First-principles data

Ga substituting for Ge in Ge3Si3N8 [R-3m] (1 in 6) was studied in PBE, where its substitution energy equals 0.85 eV.
C substituting for N (CN) in ordered Ta0.5Nb0.5N [P-6, no. 174] (1 out of 18) was studied in PBE (remark: doubtful: it includes the strain energy of another functional's geometry), where its substitution energy equals 1.44 eV.
Sb substituting for Ge (SbGe) in ordered Sn0.5Ge0.5O2 [Cmmm, no. 65] (1 out of 4) was studied in r2SCAN+rVV10, where its substitution energy equals 1.78 eV.
Cd substituting for Al (CdAl) (site 5 of 6) in Al6AsP2Sb3 [Pmm2, no. 25] (1 out of 24) was studied in MACE-MPA-0 (machine-learned potential), where its substitution energy equals 0.53 eV.